When LuAgF4 in I4/mcm is calculated with r²SCAN, the computed bandgap energy is 2.65 eV.

When Na3AgCu2O6 in C2/m is calculated with HSE06, the computed bandgap energy is 2.40 eV.